{"compound": "ordered NiGe0.5Si0.5 (0 1 0)", "space_group": "#31", "system": "d_slab = 16.0 Å", "method": "DFT-PBE", "vacuum work function [eV]": 4.64}
{"compound": "Ni2Si (1 1 0)", "space_group": "#225", "system": "d_slab = 16.9 Å", "method": "DFT-r2SCAN", "vacuum work function [eV]": 4.89, "measured": "Ni2Si (Pnma): work function 4.94 eV"}
{"compound": "ScPt3", "system": "(111) film, about 9 Å thick", "method": "DFT (LDA)", "vacuum work function [eV]": 5.22}
{"compound": "TaN (10-10)", "space_group": "#189", "system": "d_slab = 7.5 Å", "method": "DFT-PBE", "vacuum work function [eV]": 4.38, "measured": "TaN (phase not stated): work function 4.3 eV (film, approximate, gate metal)"}
{"compound": "SrSi2 (0 0 1)", "space_group": "#213", "system": "d_slab = 6.6 Å", "method": "revPBE", "vacuum work function [eV]": 3.25}
{"compound": "KMgBi", "system": "(100)-cut slab, film thickness ~7 Å, plane indexed on the ordered lattice, Hg replacing the outermost K atoms", "method": "DFT-PBEsol", "vacuum work function [eV]": 4.38}
{"compound": "Fe2Co5", "system": "(100)-cut slab, thickness ≈ 8 Å, indexed as {310} in the underlying cubic cell, Ru substituted for the outermost Fe", "method": "DFT-r2SCAN", "vacuum work function [eV]": 4.45}
{"compound": "ordered RuP0.5As0.5 (0 1 0)", "space_group": "#26", "system": "d_slab = 6.5 Å", "method": "DFT-PBE", "vacuum work function [eV]": 4.19}
{"compound": "MgNi2O3 (10-10)", "space_group": "#164", "system": "d_slab = 5.1 Å", "method": "PW91", "remark": "doubtful", "vacuum work function [eV]": 4.40}
{"compound": "AuTl2 (1 0 1)", "space_group": "#140", "system": "d_slab = 11.1 Å", "method": "DFT-PBEsol", "vacuum work function [eV]": 3.81}
{"compound": "Ni3AgZn4", "space_group": "Cmmm", "system": "(010) surface, 12.0 Å film", "method": "DFT-PBE", "vacuum work function [eV]": 4.45}
{"compound": "PtAsF", "space_group": "#156", "system": "ultrathin sheet, 5L", "method": "rev-vdW-DF2", "remark": "doubtful", "vacuum work function [eV]": 4.31}
{"compound": "Ru2GaBi (0 0 1)", "space_group": "#4", "system": "d_slab = 15.2 Å", "method": "DFT-PBE", "vacuum work function [eV]": 4.05}
{"compound": "MgCdZn2O4 (0 1 0)", "space_group": "#38", "system": "d_slab = 4.0 Å", "method": "HSEsol", "vacuum work function [eV]": 6.05}
{"compound": "TaMoN (1 0 0)", "space_group": "#129", "system": "d_slab = 6.2 Å", "method": "DFT-PBE", "vacuum work function [eV]": 3.84}
{"compound": "WMo2Si6", "space_group": "C222", "system": "(001) surface, 6.6 Å film", "method": "DFT (LDA)", "vacuum work function [eV]": 4.55}